First-principles data

formula  space group  system  theory  remark  result
orthorhombic Cs₂O₃Zr  Cmcm  -  r²SCAN+rVV10  -  change of the mean refractive index with pressure 11.17 10⁻³ per GPa; largest stress-optic coefficient 5.67 per TPa; largest acousto-optic figure of merit for longitudinal sound 8.17 10⁻¹⁵ s³/kg; largest Brillouin figure n⁷p²/ρv 120 10⁻⁹ m² s/kg
monoclinic At₆LaLi₃  C2/m  -  HSE06  -  calculated least direct gap 3.59 eV
orthorhombic B₄HoRu₂Sc  Pmn2₁  -  linear response in r²SCAN  -  electron-phonon coupling λ 1.04
rhombohedral GdLuO₃  R3c  -  r²SCAN  -  largest atomic moment 6.85 μB; magnetisation 0.00 T; lead of parallel spins over the best other order -1 meV per magnetic atom
triclinic AsB₆Si  P1̄  -  HSE06  -  calculated least direct gap 3.60 eV
Tl2CuCdScTe4  Cm  -  r²SCAN  -  lattice thermal conductivity in its best direction at 300 K by the Boltzmann equation in r2SCAN 0.52 W/(m K); mean lattice thermal conductivity with one isotope of each element at 300 K by the Boltzmann equation in r2SCAN 0.33 W/(m K); share of the heat-carrying phonons' scattering that is by four-phonon collisions at 300 K by the Boltzmann equation in r2SCAN 23.4 %; free path beyond which half of the heat is carried at 300 K by the Boltzmann equation in r2SCAN 6.4 nm; lattice thermal conductivity along a at 300 K by the Boltzmann equation in r2SCAN 0.27 W/(m K); lattice thermal conductivity along b at 300 K by the Boltzmann equation in r2SCAN 0.52 W/(m K)
hexagonal Be₅CN₂  P6₃mc  -  HSE06  -  net magnetic moment 0.00 μB/atom
orthorhombic AsGaMgTe  Pca2₁  -  r²SCAN  -  electronic permittivity 7.67
BTe  P-3m1  -  HSE06+D3  -  calculated band gap 1.87 eV
tetragonal MoSi₄Ti  P4/mmm  spin-orbit: if heavy  r²SCAN  -  phonon-limited resistivity at 300 K along the best direction in r2SCAN, with any correction for spin-orbit coupling 19.95 μΩ cm; ratio of the highest to the lowest resistivity by direction in r2SCAN, with any correction for spin-orbit coupling 1.55; phonon-limited resistivity at 77 K by Ziman's formula in r2SCAN, with any correction for spin-orbit coupling 2.37 μΩ cm; rise of the phonon-limited resistivity with temperature at 300 K in r2SCAN, with any correction for spin-orbit coupling 0.397 % per K; Drude lifetime of the electrons at 300 K in r2SCAN, with any correction for spin-orbit coupling 10.7 fs; plasma energy in r2SCAN, with any correction for spin-orbit coupling 4.49 eV
orthorhombic ordered Ge₀.₂₅Si₀.₇₅C  Pmc2₁  -  G₀W₀@r²SCAN (with r²SCAN's spin-orbit coupling added)  -  calculated least direct gap by G0W0 with spin-orbit coupling 3.84 eV; calculated excess of the least direct gap over the band gap by G0W0 with spin-orbit coupling 0.41 eV
TbNiAl2  Cmcm  -  PBEsol  -  formation energy -0.64 eV/atom
hexagonal AlBe₄Ge₃Hf₄  P6̄m2  (112̄1) surface plane  PBEsol  -  surface energy 2.11 J/m2
rhombohedral LuNaO₂  R3̄m  gap: HSE06, wavelength: 589, thickness: 500  an independent-particle absorption spectrum (r²SCAN, shifted to HSE06's gap)  -  calculated height of the onset of absorption above the band gap 0.03 eV; refractive index at 589 nm 1.86; birefringence at 589 nm 0.095
orthorhombic ordered SnSe₀.₅S₀.₅  Pmn2₁  temperature: 300  Boltzmann equation in r²SCAN+rVV10  -  mean lattice thermal conductivity at 300 K by the Boltzmann equation in r2SCAN 1.73 W/(m K); lattice thermal conductivity in its worst direction at 300 K by the Boltzmann equation in r2SCAN 0.71 W/(m K); ratio of the best direction's lattice thermal conductivity to the worst's at 300 K by the Boltzmann equation in r2SCAN 4.27; mean width of the phonons, as a share of their frequency, at 300 K by the Boltzmann equation in r2SCAN 2.09 %; share of the lattice thermal conductivity that is tunnelling between modes at 300 K by the Boltzmann equation in r2SCAN 4.19 %
CsAlO2  Fd-3m  -  r²SCANh  without LO-TO splitting  highest zone-center phonon frequency 912 cm-1